Calculated properties

With r2SCAN, we obtain for BiPd (space group Cm, #8) an enthalpy of formation of -0.26 eV per atom.